Simulation summary

Q: What does r2SCAN meta-GGA give for the (001) face of YZrGe (yttrium zirconium germanide) (I4/mmm, no. 139) (7.9 Å thick film)?
A: The density of states within about 0.2 eV of the Fermi level is 0.970 states/eV per atom.

Task: estimate the DFT (PBEsol) result for a neutral Ta vacancy (site 2 of 3) in Ta3Mo (I4/mmm) (32-atom cell, Mo-rich).
Answer: defect formation energy 3.7 eV

Task: estimate the r²SCAN+D3(BJ)-ATM+SOC result for the (100) face of intermetallic LaSc2Al2 (P4/mbm, no. 127) (12.8 Å thick film).
Answer: density of states within about 0.2 eV of the Fermi level 1.017 states/eV per atom

Task: estimate the AM05 result for C on the B site in Zr2B (zirconium boride) (R-3m, no. 166) (sublattice concentration 1/8).
Answer: density of states within about 0.4 eV of the Fermi level 0.706 states/eV per atom

Q: What does DFT (PBEsol) give for K2O6IBr (R3m)?
A: The static permittivity is 9.

Task: estimate the PET-OMat-S (machine-learned potential) result for Y3Sc3P2As3Sb (Cm, no. 8).
Answer: energy of formation -1.4 eV per atom

Q: What does DFT (PBEsol) give for a neutral Pt vacancy defect (site 1 of 2) in intermetallic Ba2Pt3 (C2/c, no. 15) (calculated in a cell of 30 atoms)?
A: The density of states within about 0.4 eV of the Fermi level is 0.373 states/eV per atom.

Q: What does DFT (PBEsol) give for Al3GaGe2O10 (Cm)?
A: The energy of formation is -2.4 eV per atom.

Task: estimate the r2SCAN meta-GGA result for the (010) face of calcium zirconate (Cmcm, no. 63) (15.5 Å thick film).
Answer: surface energy 1.7 J/m²

Q: What does r2SCAN meta-GGA give for the (11-20) surface of BaGa (P63/mmc) (11.2 Å film)?
A: The density of states within about 0.2 eV of the Fermi level is 0.955 states/eV per atom.

Task: estimate the r²SCAN+rVV10 result for SrPdPO5 (C2/c, no. 15) (remark: doubtful: a missing or small moment may come from starting with too little spin, or none).
Answer: density of states within about 0.4 eV of the Fermi level 0.440 states/eV per atom

In experiments on undoped Y2O3 (Ia-3), the band gap is 5.5 eV.
Q: What does HISS give for Si on the O site in cubic yttrium oxide (Ia-3, no. 206) (sublattice concentration 1/24)?
A: The calculated widest gap near the Fermi level is 2.960 eV and the calculated gap between filled and empty levels is 2.666 eV.

Q: What does SOGGA give for Cu on the Ni site in hexagonal Ni3In (sublattice concentration 1/18)?
A: The density of states within about 0.4 eV of the Fermi level is 1.186 states/eV per atom, the spin polarisation near the Fermi level is -10.98 % and the largest spin moment on one atom is 0.118 μB.

Q: What does DFT (PBEsol) give for neutral antisite S on the Se sublattice (site 3 of 3) in Cd5ZnS3Se3 (P3m1, no. 156) (pure-element reservoirs, 36-atom supercell)?
A: The defect formation energy is -0.2 eV.

Task: estimate the HSE06 hybrid DFT result for a slab cut parallel to the (101) plane of intermetallic WRh3Al2 (~11 Å slab cut parallel to the {301} planes of the tetragonal parent structure).
Answer: work function 4.0 eV

Task: estimate the DFT (PBEsol) result for the (110) face of intermetallic ScAuZnIn (F-43m, no. 216) (11.7 Å thick film).
Answer: work function 4.3 eV

Task: estimate the HSE06 hybrid DFT result for a neutral S vacancy defect (site 2 of 2) in Zn7S3Te4 (Imm2, no. 44) (pure-element reservoirs, 28-atom supercell).
Answer: defect formation energy 3.5 eV

Q: What does r2SCAN meta-GGA give for the (110) face of intermetallic Sc4FeGa3 (P4/mmm, no. 123) (11.3 Å thick film)?
A: The work function is 3.9 eV.

Task: estimate the r2SCAN meta-GGA result for intermetallic Ag3AuGa3 (Amm2, no. 38).
Answer: energy of formation 0.0 eV per atom

Q: What does MS-B86bl give for a neutral Pb vacancy defect (site 1 of 3) in MgPb3S2Se2 (Pmm2, no. 25) (pure-element reservoirs, 32-atom supercell) (remark: doubtful: it includes the strain energy of another functional's geometry)?
A: The defect formation energy is 1.8 eV.

Task: estimate the HSE06+D3 result for an atomically thin sheet of hafnium tungstate (P-3m1, no. 164) (layer count 1).
Answer: cleavage energy 0.4 J/m²

Q: What does HSE06 hybrid DFT give for 413 MAX phase Ti4AlN3?
A: The energy of formation is -1.6 eV per atom.

Q: What does DFT (PBEsol) give for intermetallic Sr3Mg2In9 (C2/m, no. 12)?
A: The density of states within about 0.4 eV of the Fermi level is 0.395 states/eV per atom.

Task: estimate the r2SCAN meta-GGA result for intermetallic TiMoCo3Pt3 (P-4m2, no. 115).
Answer: net moment 0.5 μB per atom